When Ba2AlNbO6 (Fm-3m) (temperature: 600, mass of: Ba, mass: 87.6) is calculated with Boltzmann equation in r2SCAN, with Ba's mass set to 87.6, the κl,avg (600 K, BTE, r2SCAN, mass of one element modified) is 4.35 W/mK, the r2SCAN Boltzmann-transport lattice thermal conductivity κl along the best-conducting direction at 600 K after mass substitution on one element is 4.35 W/mK, the minimum over directions of the lattice thermal conductivity κl at 600 K from r2SCAN Boltzmann transport with mass substitution on one element is 4.35 W/mK, the ratio of maximum to minimum directional lattice thermal conductivity at 600 K from the Boltzmann transport equation with r2SCAN and an altered atomic mass for one element is 1.00, the mean phonon thermal conductivity of the isotopically pure crystal at 600 K from the Boltzmann transport equation in r2SCAN, with the mass of one element altered is 4.36 W/mK and the mean relative phonon linewidth at 600 K (BTE, r2SCAN, one element's mass changed) is 4.80 %.